First-principles data

Task: estimate the DFT (r2SCAN) result for orthorhombic beryllium silicon nitride [#33].
Answer: formation enthalpy -1.40 eV atom⁻¹

Q: What does DFT (r2SCAN) give for BaAg8 [#127]?
A: The formation enthalpy is -0.05 eV atom⁻¹.

Q: What does DFT (r2SCAN) give for AlSi4C4N [P3m1]?
A: The formation enthalpy is -0.54 eV atom⁻¹.

Q: What does optB86b-vdW give for RePt2 [#164]?
A: The formation enthalpy is -0.07 eV atom⁻¹.

Task: estimate the DFT (r2SCAN) result for Mg8Cu8GaSn7 [F-43m].
Answer: formation enthalpy -0.17 eV atom⁻¹

Q: What does r2SCAN+rVV10 give for Cs(OF2)(PF6) [#14]?
A: The formation enthalpy is -2.24 eV atom⁻¹.

Task: estimate the DFT (r2SCAN) result for AcMgCdAl2 [#119].
Answer: formation enthalpy -0.35 eV atom⁻¹

Task: estimate the r2SCAN+rVV10 result for As2TeS2 [#5].
Answer: formation enthalpy -0.04 eV atom⁻¹

Q: What does DFT (r2SCAN) give for CuScSe2 [#12]?
A: The formation enthalpy is -1.26 eV atom⁻¹.

Q: What does DFT (r2SCAN) give for K3Na2AlGe2S8 [#5]?
A: The formation enthalpy is -1.13 eV atom⁻¹.

Task: estimate the r2SCAN+rVV10 result for ordered In0.75Al0.25As [#215].
Answer: formation enthalpy -0.41 eV atom⁻¹

Q: What does r2SCAN+rVV10 give for Sb2O2ClF [#2]?
A: The formation enthalpy is -1.62 eV atom⁻¹.